{"formula": "orthorhombic Ti2BiSb3 (titanium bismuth antimonide)", "sg": "Fmm2", "xc": "GAM", "V/N [Å³ per atom]": 22.0}
{"formula": "PdNi2In", "sg": "P4/mmm", "xc": "r2SCAN meta-GGA", "second-order elastic constant C12 [GPa]": 142.6, "second-order elastic constant C13 [GPa]": 138.9, "second-order elastic constant C33 [GPa]": 204.3, "second-order elastic constant C44 [GPa]": 96.20, "maximum local spin moment [Bohr magnetons]": 0.438, "Poisson's ratio (Voigt–Reuss–Hill average)": 0.324}
{"formula": "SrZn2O3", "sg": "Immm", "xc": "HLE16", "electron effective mass [m_e]": 0.36}
{"formula": "rhombohedral LiScZr2O6 (lithium scandium zirconium oxide)", "sg": "R3", "xc": "DFT-LDA", "electron effective mass [m_e]": 2.04}